DFT results

Task: estimate the r2SCAN+SOC result for the (100) surface of NbZnGa [P4/nmm] (9.2 Å film).
Answer: surface energy 2.08 J/m²

Task: estimate the PET-OMat-S (machine-learned potential) result for the (10-10) surface plane of trigonal Ti2TaRu6Al3 [P-3m1] (11.1 Å thick).
Answer: surface energy 2.64 J/m²

Q: What does HSE06 give for the (110) surface plane of monoclinic K3Sb2 [C2/c] (6.4 Å thick)?
A: The theoretical smallest direct gap is 0.594 eV.

Task: estimate the HISS result for a slab model of the (001) surface of HfZrCuSi4 (slab thickness of about 7 Å, indexed in the ordered cell, Cu atoms nearest the surface replaced with Zn).
Answer: work function 4.44 eV

Q: What does r2SCAN+rVV10 give for Ga substituting for Au (site 1 of 3) in Mg4YAu5 [P4/mmm] (1 in 20)?
A: The substitution energy is 0.83 eV.

Task: estimate the G0W0+BSE result for a 2D slab of trigonal RhTeBr [P3m1] (2-layer).
Answer: binding energy of the lowest direct exciton 0.378 eV and energy of the lowest bright exciton 1.551 eV

Q: What does r2SCAN give for the (10-10) surface of ZrPtSi [P63mc] (7.3 Å film)?
A: The work function is 4.90 eV.

Q: What does HISS give for the (100) surface plane of tetragonal MnFe2Ni [I4/mmm] (5.2 Å thick)?
A: The density of states within about 0.2 eV of the Fermi level is 0.155 states/eV per atom, the spin polarisation near the Fermi level is 52.83 % and the largest spin moment on one atom is 4.214 μB.

Q: What does HISS give for Ni5Ge [Cmmm] (remark: doubtful: the cells may be in different spin or electronic states, so their differences needn't come from the stated change)?
A: The magnetic moment is 0.58 μB per atom.

Q: What does PBEsol give for trigonal Au2Cu3InSn6 [P-3m1]?
A: The density of states within about 0.4 eV of the Fermi level is 0.404 states/eV per atom.

Task: estimate the LDA result for Si replacing Zn in zinc telluride (1 of 16 replaced) (remark: doubtful: it includes the strain energy of another functional's geometry).
Answer: substitution energy 2.52 eV

Q: What does r2SCAN+rVV10 give for a neutral H interstitial in PdBiTe [P213] (24-atom cell)?
A: The density of states within about 0.4 eV of the Fermi level is 0.401 states/eV per atom.